DFT results

At the r2SCAN+rVV10 with HSE06 band edges level, CaO$_{2}$(001) (I4/mmm) on GeO$_{2}$(100) (P4$_{2}$/mnm), coincidence cell 2 shows a barrier height for holes going from CaO$_{2}$ to GeO$_{2}$ of 2.90 eV and a barrier height for electrons going from GeO$_{2}$ to CaO$_{2}$ of 4.26 eV.
According to r2SCAN+rVV10, Au(100) (Fm-3m)/AgGaS$_{2}$(101) (I-42d) has a smallest cross-interface atomic separation of 2.57 Å and a potential step due to the interface dipole of 0.304 eV.
According to r2SCAN+rVV10 with HSE06 band edges, MoTeS on WSe2 has a barrier height for electrons going from WSe$_{2}$ to MoTeS of -1.18 eV.
According to r2SCAN+rVV10 with HSE06 band edges, CdSe(11-20) (P6$_{3}$mc) on LuTaO$_{4}$(010) (P2/c) has a barrier height for holes going from CdSe to LuTaO$_{4}$ of 2.69 eV and a barrier height for electrons going from LuTaO$_{4}$ to CdSe of -1.56 eV.
At the r2SCAN+rVV10 with HSE06 band edges level, CeO$_{2}$(111) (Fm-3m) on Ag$_{3}$AsS$_{4}$(010) (Pmn2$_{1}$) shows a barrier height for holes going from CeO$_{2}$ to Ag$_{3}$AsS$_{4}$ of -1.68 eV and a barrier height for electrons going from Ag$_{3}$AsS$_{4}$ to CeO$_{2}$ of 0.212 eV.
According to r2SCAN+rVV10 with HSE06 band edges, Au(111) on Li3PO4(110) (lithiophosphate structure) has a Φ$_{Bn}$ of 5.60 eV.
According to r2SCAN meta-GGA, the Na/BAs(110) metal-semiconductor junction has a specific interface energy γ$_{i}$ of -0.144 J m⁻².
At the r2SCAN+rVV10 with HSE06 band edges level, RbLaO$_{2}$(0001) (R-3m) on CaWO$_{4}$(112) (I4$_{1}$/a) shows a barrier height for holes going from RbLaO$_{2}$ to CaWO$_{4}$ of 4.45 eV and a barrier height for electrons going from CaWO$_{4}$ to RbLaO$_{2}$ of 3.61 eV.
According to r2SCAN meta-GGA, Ta$_{3}$W in contact with amorphous HfSiO$_{4}$ (remark: a learned potential made the glass) has a work function of the separated electrode of 3.90 eV and a work of separation with slabs frozen at the interface geometry of 2.20 J m⁻².
At the r2SCAN+rVV10 level, CaMoO$_{4}$(001) (I4$_{1}$/a)/FeS$_{2}$(100) (Pa-3) shows a work of separation (WoS) of 1.37 J m⁻², a smallest cross-interface atomic separation of 2.05 Å and a potential step due to the interface dipole of -0.294 eV.
According to r2SCAN+rVV10, BP(110) (F-43m)/ZnTe(110) (F-43m) has a work of separation (WoS) of 0.723 J m⁻², a smallest cross-interface atomic separation of 2.33 Å and a potential step due to the interface dipole of 0.824 eV.
According to r2SCAN+rVV10 with HSE06 band edges, Bi$_{2}$MoO$_{6}$(120) (Pca2$_{1}$) contacted by PdCoO$_{2}$(0001) (R-3m) (remark: this method failed a lab check: a barrier's change between two metals on one substrate) has a Φ$_{Bn}$ of 0.489 eV and a Φ$_{Bp}$ of 2.56 eV.
According to r2SCAN+rVV10 with HSE06 band edges, In$_{6}$S$_{7}$(001) (P2$_{1}$/m) on InSbS$_{3}$(001) (Pnma) has a barrier height for holes going from In$_{6}$S$_{7}$ to InSbS$_{3}$ of 1.77 eV and a barrier height for electrons going from InSbS$_{3}$ to In$_{6}$S$_{7}$ of 0.324 eV.
At the r2SCAN+rVV10 level, Ir$_{2}$P(110) (Fm-3m)/Rh$_{2}$P(110) (Fm-3m), coincidence cell 2 shows a work of separation (WoS) of 4.65 J m⁻², a smallest cross-interface atomic separation of 2.38 Å and a ΔΦ (Ir$_{2}$P relative to Rh$_{2}$P) of 0.261 eV.
According to r2SCAN+rVV10, Im-3m Li(110) on Cmcm BaPd(010), fit 2 has a work of separation (WoS) of 0.617 J m⁻², a smallest cross-interface atomic separation of 2.80 Å and a ΔΦ (Li relative to BaPd) of 0.983 eV.
According to r2SCAN+rVV10, GaSc$_{4}$Te$_{3}$ (space group Pm-3m) has a calculated E$_{gap}$ of 0.00 eV.